Calculated properties

[vdW-DF2] NbWTe4 [#8]: density of states N(E) averaged over approximately EF ± 0.2 eV = 0.543 states/eV per atom